First-principles data

At the r2SCAN level, a Zn atom (bonded to 4 O; 3.76 Å from the defect) at an O vacancy holding one H (charge +1; as H on metal; the missing O was bonded to 1 Ga and 3 Zn; nearest metals Zn at 1.8 Å, Zn at 1.9 Å, Zn at 2.6 Å, Ga at 3.0 Å and In at 3.4 Å) in amorphous InGaZnO4 (remark: not checked against measurements; a learned potential made the glass; without the cell's charged background, about 0.2 eV higher per unit of positive charge; with the core hole its sign may differ) shows a ΔE_B(Zn 1s, initial state) with respect to the pristine-film Zn average of 0.52 eV and a defect-induced initial-state shift in the Zn 1s binding energy of the same atom of 0.09 eV.
At the r2SCAN level, a Zn atom (bonded to 3 O; to 4 O without the defect; 2.38 Å from the defect) at an O vacancy (charge +2; the missing O was bonded to 2 Ga and 2 Zn; nearest metals Zn at 2.4 Å, Ga at 2.4 Å, Zn at 2.5 Å, Ga at 3.0 Å and Zn at 3.1 Å) in amorphous InGaZnO_x (In/Ga/Zn molar ratio 1/3/6) (remark: not checked against measurements; a learned potential made the glass; without the cell's charged background, about 0.2 eV higher per unit of positive charge; with the core hole its sign may differ) shows a ΔE_B(Zn 1s, initial state) with respect to the pristine-film Zn average of 0.48 eV and a defect-induced initial-state shift in the Zn 1s binding energy of the same atom of 0.80 eV.
According to r2SCAN, a Zn atom (bonded to 4 O; to 5 O without the defect; 3.29 Å from the defect) at interstitial H (charge -1; as a hydroxyl; nearest metals Ga at 2.4 Å, Ga at 2.6 Å, Zn at 2.6 Å, In at 2.7 Å and In at 2.8 Å) in amorphous InGaZnO_x (In/Ga/Zn molar ratio 5/1/3) (remark: not checked against measurements; a learned potential made the glass; it may ionize in a larger cell; metals trap two of the electrons, and in HSE06 such forms are almost never as stable as charge +1; includes a lasting rearrangement of the glass; without the cell's charged background, about 0.2 eV higher per unit of positive charge; with the core hole its sign may differ) has a ΔE_B(Zn 1s, initial state) with respect to the pristine-film Zn average of -0.07 eV and a defect-induced initial-state shift in the Zn 1s binding energy of the same atom of -0.11 eV.
At the r2SCAN level, a Zn atom (bonded to 4 O; 2.64 Å from the defect) at interstitial H (charge -1; as a hydroxyl; nearest metals Zn at 2.4 Å, Zn at 2.4 Å, Zn at 2.6 Å, Zn at 2.6 Å and Zn at 2.7 Å) in amorphous Ga-Zn-O with Ga:Zn = 1:5 (remark: not checked against measurements; a learned potential made the glass; metals trap two of the electrons, and in HSE06 such forms are almost never as stable as charge +1; includes a lasting rearrangement of the glass; without the cell's charged background, about 0.2 eV higher per unit of positive charge; with the core hole its sign may differ) shows a ΔE_B(Zn 1s, initial state) with respect to the pristine-film Zn average of -0.02 eV and a defect-induced initial-state shift in the Zn 1s binding energy of the same atom of -0.29 eV.
According to r2SCAN, a Zn atom (bonded to 4 O; 3.84 Å from the defect) at an O vacancy (charge 0; the missing O was bonded to 2 In and 2 Zn; nearest metals In at 1.3 Å, In at 1.8 Å, Zn at 2.3 Å, Zn at 2.7 Å and Ga at 3.5 Å) in amorphous In-Ga-Zn oxide (In:Ga:Zn = 2:1:1) (remark: not checked against measurements; a learned potential made the glass; includes a lasting rearrangement of the glass; with the core hole its sign may differ) has a ΔE_B(Zn 1s, initial state) with respect to the pristine-film Zn average of 0.16 eV and a defect-induced initial-state shift in the Zn 1s binding energy of the same atom of 0.15 eV.
According to r2SCAN, a Zn atom (bonded to 4 O; 2.64 Å from the defect) at an O vacancy (charge +2; the missing O was bonded to 4 Zn; nearest metals Zn at 2.4 Å, Zn at 2.5 Å, Zn at 2.6 Å, Zn at 2.6 Å and Zn at 3.3 Å) in amorphous In-Zn-O with In:Zn = 1:3 (remark: not checked against measurements; a learned potential made the glass; includes a lasting rearrangement of the glass; without the cell's charged background, about 0.2 eV higher per unit of positive charge; with the core hole its sign may differ) has a ΔE_B(Zn 1s, initial state) with respect to the pristine-film Zn average of -0.48 eV and a defect-induced initial-state shift in the Zn 1s binding energy of the same atom of -0.11 eV.
At the r2SCAN level, a Zn atom (bonded to 4 O; to 5 O without the defect; 3.83 Å from the defect) at an O vacancy holding one H (charge +1; as H on metal; the missing O was bonded to 1 In and 4 Zn; nearest metals Zn at 1.8 Å, Zn at 2.2 Å, In at 2.2 Å, Zn at 2.6 Å and Zn at 2.7 Å) in amorphous In-Zn oxide (In:Zn = 1:5) (remark: not checked against measurements; a learned potential made the glass; without the cell's charged background, about 0.2 eV higher per unit of positive charge; with the core hole its sign may differ) shows a ΔE_B(Zn 1s, initial state) with respect to the pristine-film Zn average of 0.00 eV and a defect-induced initial-state shift in the Zn 1s binding energy of the same atom of 0.21 eV.
According to r2SCAN, a Zn atom (bonded to 4 O; 3.83 Å from the defect) at an O vacancy holding two H (charge 0; as two H on metals; the missing O was bonded to 4 Zn; nearest metals Zn at 1.9 Å, Zn at 2.0 Å, Zn at 2.1 Å, Zn at 2.1 Å and Zn at 3.7 Å) in amorphous InGaZnO_x (In/Ga/Zn molar ratio 1/1/4) (remark: not checked against measurements; a learned potential made the glass; includes a lasting rearrangement of the glass; with the core hole its sign may differ) has a ΔE_B(Zn 1s, initial state) with respect to the pristine-film Zn average of -0.12 eV and a defect-induced initial-state shift in the Zn 1s binding energy of the same atom of -0.23 eV.
At the r2SCAN level, a Zn atom (bonded to 4 O; 3.43 Å from the defect) at an O vacancy holding one H (charge -1; as H on metal; the missing O was bonded to 1 In, 1 Ga and 1 Zn; nearest metals Ga at 1.6 Å, In at 2.2 Å, Zn at 2.9 Å, In at 3.3 Å and In at 3.5 Å) in amorphous InGaZnO_x (In/Ga/Zn molar ratio 5/1/6) (remark: not checked against measurements; a learned potential made the glass; it may ionize in a larger cell; metals trap two of the electrons, and in HSE06 such forms are almost never as stable as charge +1; without the cell's charged background, about 0.2 eV higher per unit of positive charge; with the core hole its sign may differ) shows a ΔE_B(Zn 1s, initial state) with respect to the pristine-film Zn average of -0.15 eV and a defect-induced initial-state shift in the Zn 1s binding energy of the same atom of -0.04 eV.
According to r2SCAN, a Zn atom (bonded to 4 O; 2.87 Å from the defect) at an O vacancy holding two H (charge 0; as two H on metals; the missing O was bonded to 2 In and 1 Zn; nearest metals Zn at 1.9 Å, In at 2.0 Å, In at 2.1 Å, In at 3.1 Å and In at 3.4 Å) in amorphous In-Zn-O with In:Zn = 1:1 (remark: not checked against measurements; a learned potential made the glass; includes a lasting rearrangement of the glass; with the core hole its sign may differ) has a ΔE_B(Zn 1s, initial state) with respect to the pristine-film Zn average of 0.03 eV and a defect-induced initial-state shift in the Zn 1s binding energy of the same atom of 0.07 eV.
At the r2SCAN level, a Zn atom (bonded to 3 O and 1 H; to 4 O without the defect; 1.72 Å from the defect) at interstitial H (charge -1; as H on metal; nearest metals Zn at 1.7 Å, Zn at 1.7 Å, Zn at 2.8 Å, Ga at 2.8 Å and Zn at 3.1 Å) in amorphous Ga-Zn-O with Ga:Zn = 1:2 (remark: not checked against measurements; a learned potential made the glass; usually not the lowest form at this charge; without the cell's charged background, about 0.2 eV higher per unit of positive charge; with the core hole its sign may differ) shows a ΔE_B(Zn 1s, initial state) with respect to the pristine-film Zn average of 0.10 eV and a defect-induced initial-state shift in the Zn 1s binding energy of the same atom of -0.13 eV.
According to r2SCAN, a Zn atom (bonded to 4 O; 3.90 Å from the defect) (the higher in shift of 2 such) at an O vacancy (charge +2; the missing O was bonded to 1 In, 2 Ga and 1 Zn; nearest metals Ga at 2.4 Å, Zn at 2.5 Å, In at 2.5 Å, Ga at 2.8 Å and Ga at 3.6 Å) in amorphous In-Ga-Zn oxide (In:Ga:Zn = 1:2:1) (remark: not checked against measurements; a learned potential made the glass; without the cell's charged background, about 0.2 eV higher per unit of positive charge; with the core hole its sign may differ) has a ΔE_B(Zn 1s, initial state) with respect to the pristine-film Zn average of 0.37 eV and a defect-induced initial-state shift in the Zn 1s binding energy of the same atom of 0.22 eV.
At the r2SCAN level, a Zn atom (bonded to 4 O; 2.83 Å from the defect) at interstitial H (charge -1; as H on metal; nearest metals Zn at 1.5 Å, In at 2.2 Å, Zn at 2.5 Å, In at 2.6 Å and Zn at 2.8 Å) in amorphous In-Zn-O with In:Zn = 1:2 (remark: not checked against measurements; a learned potential made the glass; usually not the lowest form at this charge; includes a lasting rearrangement of the glass; without the cell's charged background, about 0.2 eV higher per unit of positive charge; with the core hole its sign may differ) shows a ΔE_B(Zn 1s, initial state) with respect to the pristine-film Zn average of 0.25 eV and a defect-induced initial-state shift in the Zn 1s binding energy of the same atom of -0.17 eV.
According to r2SCAN, a Zn atom (bonded to 4 O; 2.98 Å from the defect) at interstitial H (charge +1; as a hydroxyl; nearest metals In at 2.6 Å, In at 2.6 Å, Zn at 2.7 Å, Zn at 2.8 Å and Zn at 3.0 Å) in amorphous In-Zn-O with In:Zn = 2:1 (remark: not checked against measurements; a learned potential made the glass; includes a lasting rearrangement of the glass; without the cell's charged background, about 0.2 eV higher per unit of positive charge; with the core hole its sign may differ) has a ΔE_B(Zn 1s, initial state) with respect to the pristine-film Zn average of -0.06 eV and a defect-induced initial-state shift in the Zn 1s binding energy of the same atom of -0.27 eV.
According to r2SCAN, a Zn atom (neighbours O at 1.92, 1.94, 1.97 and 1.99 Å; nearest metal Ga at 3.16 Å; 2.46 Å from the defect) at interstitial H (charge +1; as a hydroxyl; nearest metals Zn at 2.5 Å, Zn at 2.7 Å, Ga at 2.8 Å, In at 2.8 Å and In at 2.9 Å) in amorphous InGaZnO_x (In/Ga/Zn molar ratio 2/2/1) (remark: not checked against measurements; a learned potential made the glass; without the cell's charged background, about 0.2 eV higher per unit of positive charge; with the core hole its sign may differ) has a ΔE_B(Zn 1s, initial state) with respect to the pristine-film Zn average of -0.16 eV and a defect-induced initial-state shift in the Zn 1s binding energy of the same atom of 0.41 eV.
At the r2SCAN level, a Zn atom (bonded to 4 O; 2.72 Å from the defect) at an O vacancy holding one H (charge -1; as H on metal; the missing O was bonded to 1 In and 2 Zn; nearest metals Zn at 1.6 Å, Zn at 1.9 Å, In at 2.0 Å, Zn at 3.0 Å and Zn at 3.1 Å) in amorphous InGaZnO_x (In/Ga/Zn molar ratio 1/1/2) (remark: not checked against measurements; a learned potential made the glass; it may ionize in a larger cell; metals trap two of the electrons, and in HSE06 such forms are almost never as stable as charge +1; without the cell's charged background, about 0.2 eV higher per unit of positive charge; with the core hole its sign may differ) shows a ΔE_B(Zn 1s, initial state) with respect to the pristine-film Zn average of 0.51 eV and a defect-induced initial-state shift in the Zn 1s binding energy of the same atom of -0.06 eV.